Computed values

CH2OH adsorbed on the (111) face of iridium already covered with 1.9 cyclopentadienyl ligands per square nanometer, 1.61 nm² cell by RPBE//rev-vdW-DF2 (remark: the same calculation in rev-vdW-DF2 missed its lab check on clean surfaces; the layer has a lower arrangement that the search missed) → energy of formation from CH4(g), H2O(g) and H2(g) 1.87 eV
a-SiC:H with 42 at.% H (modeled as Si40C44H60), reaction Si-C + H2S → Si-SH + H-C of one molecule with one Si-C bond, at one 1.9 Å bond picked for a low transition state, with the attacked Si bonded to 4 C, and the leaving C to 4 Si at angles of 84°, 104° and 136° to the bond by PBE0-D3(BJ) on r²SCAN+rVV10 geometries (remark: not checked against measurements; the glass is a bond-switching model) → pre-reactive complex energy relative to the separated reactants (free molecule and empty glass) -0.16 eV
C on Si's site near the interface of nitrided SiO2 on 4H-SiC(11-20), 2.3 Å into the 4H-SiC from interface 1, at a site bonded to 3 C + 1 N by HSE06 hybrid DFT (remark: one site in one model; one charge is only metastable; this method missed its lab check; includes rebonding) → configuration coordinate displacement ΔQ for the 0/-2 transition 5.5 amu^½ Å
Al(N(CH3)2)2Cl* on Al-terminated Ni2Al3(10-11) by r²SCAN+rVV10//rev-vdW-DF2 (remark: the same calculation in rev-vdW-DF2 missed its lab check on binding energies) → G_ads (harmonic), 10 Pa, 200 °C -1.97 eV, G_ads (harmonic), 10 Pa, 300 °C -1.65 eV, G_ads (harmonic), 10 Pa, 400 °C -1.33 eV